DFT results

Crystal; System; Functional; Remark; Result
O interstitial near the amorphous ZrO₂/amorphous Al₂O₃ interface; 4.3 Å from interface 1 on the a-ZrO₂ side, q = +2: 1 O + 2 Zr neighbours, q = -2: 3 Zr neighbours; r2SCAN; "one site in one model; a metastable level in HSE06; the glass itself may hold the carrier; includes a wider rearrangement of the stack; the defect moves or rebonds away from this site; its depth differs with its charge; the same calculation in HSE06 missed its lab check"; (+2/+1) charge transition level above the a-ZrO₂ VBM 0.29 eV
an O vacancy with added 2 H near the interface of amorphous ZrO2 on amorphous SiO2; 1.2 Å into the amorphous ZrO2 from interface 1; r2SCAN; "one site in one model; the passivant doesn't stay bonded at the defect; the defect moves or rebonds away from this site; a nearby site is lower; a lower state of another sort isn't counted; the same calculation in HSE06 missed its lab check"; (+4/+2) charge transition level above the a-ZrO₂ VBM 2.07 eV